Simulation summary

Mn2CoAu (P4/mmm, tetragonal)
functional: r²SCAN
states at Fermi level with spin-orbit coupling: 0.31 per eV per atom

Nb8RhSi2Sb4 (I-42m, tetragonal)
functional: r²SCAN
states at Fermi level with spin-orbit coupling: 0.51 per eV per atom

RbNiSnS3 (P21/m)
functional: r2SCAN+rVV10
states at Fermi level with spin-orbit coupling: 0.14 per eV per atom

Tl3Cr2PuTe6 (C2/m)
functional: r2SCAN+rVV10
states at Fermi level with spin-orbit coupling: 0.22 per eV per atom

Y4Pt3Ag (R-3m, rhombohedral)
functional: r²SCAN
states at Fermi level with spin-orbit coupling: 0.58 per eV per atom

NiIr3 (Imm2)
functional: r²SCAN
states at Fermi level with spin-orbit coupling: 0.91 per eV per atom
cohesive energy with spin-orbit coupling: 5.90 eV/atom

Sr2AgAu (P2_1/m, monoclinic)
functional: r²SCAN
states at Fermi level with spin-orbit coupling: 0.62 per eV per atom

ScHfZnAl (F-43m)
functional: r²SCAN
states at Fermi level with spin-orbit coupling: 0.44 per eV per atom
cohesive energy with spin-orbit coupling: 4.11 eV/atom

Y3Mg3IrPdCu (P-6, hexagonal)
functional: r²SCAN
states at Fermi level with spin-orbit coupling: 0.72 per eV per atom

Y4Ag3Au2 (P-3m1, trigonal)
functional: r²SCAN
states at Fermi level with spin-orbit coupling: 0.70 per eV per atom

HfCoB4 (Pbam, orthorhombic)
functional: r²SCAN
states at Fermi level with spin-orbit coupling: 0.30 per eV per atom
cohesive energy with spin-orbit coupling: 6.51 eV/atom

Ni2Pt4Cu3 (C2/m, monoclinic)
functional: r²SCAN
states at Fermi level with spin-orbit coupling: 0.65 per eV per atom
cohesive energy with spin-orbit coupling: 4.72 eV/atom

TaNiRhIr (Pmmm, orthorhombic)
functional: r²SCAN
states at Fermi level with spin-orbit coupling: 0.38 per eV per atom
cohesive energy with spin-orbit coupling: 6.51 eV/atom

SrNi2Bi2 (P21/m)
functional: r²SCAN
states at Fermi level with spin-orbit coupling: 0.58 per eV per atom

Ca3Zn4Sn4 (Immm, orthorhombic)
functional: r²SCAN
states at Fermi level with spin-orbit coupling: 0.16 per eV per atom

Y2Pt2Sn (Cmmm, orthorhombic)
functional: r²SCAN
states at Fermi level with spin-orbit coupling: 0.53 per eV per atom